| Compound | Symmetry | Case | Functional | Remark | Result |
|---|---|---|---|---|---|
| monoclinic Pd2Cu2Sn | C2/m | - | HSEsol | - | DOS within ~0.4 eV of E_F 0.287 states/eV per atom |
| rhombohedral Ca2Pt3Cu | R-3m | neutral vacancy on the Cu sublattice, periodic cell with 24 atoms | WC | - | DOS within ~0.4 eV of E_F 0.512 states/eV per atom |
| triclinic Cu3Mo2O9 | P-1 | H substitutional on O (site 3 of 9), site fraction 1/18 | DFT-PBEsol | doubtful: the cells may be in different spin or electronic states, so their differences needn't come from the stated change | DOS within ~0.4 eV of E_F 0.244 states/eV per atom; spin polarisation in the vicinity of the Fermi level -0.44 %; M_tot per cell 4.965 Bohr magnetons; maximum spin magnetic moment on a single atom 0.531 Bohr magnetons |
| tetragonal Ca2AgIn5 | I4/mmm | neutral In-on-Ag antisite, periodic cell with 32 atoms | DFT-PBEsol | - | DOS within ~0.4 eV of E_F 0.455 states/eV per atom |